Computed values

SnPbSi6C4Ge4 (space group Pm, #6)
functional: PET-MAD-S 1.6 (machine-learned potential)
remark: doubtful: the cell and its end members may not have kept one structure
alloy formation enthalpy from the Pm parent compounds SnSi3C2Ge2 and PbSi3C2Ge2: 28.09 meV/atom